DFT results

underdense amorphous InGaZnO4 of density 4.75 g/cm³, O atom (bonded to 2 In and 1 Ga; 3.32 Å from the defect) at an O vacancy holding one H (charge -1; as H on metal; the missing O was bonded to 3 In; nearest metals In at 2.0 Å, In at 2.2 Å, In at 2.3 Å, Ga at 3.2 Å and Zn at 3.6 Å) by DFT (r2SCAN) (remark: not checked against measurements; a learned potential made the glass; it may ionize in a larger cell; metals trap two of the electrons, and in HSE06 such forms are almost never as stable as charge +1; without the cell's charged background, about 0.2 eV higher per unit of positive charge; with the core hole its sign may differ) → ΔE_B(O 1s, initial state) with respect to the pristine-film O average 0.09 eV, initial-state O 1s core-level binding energy shift relative to the same atom in the defect-free structure 0.01 eV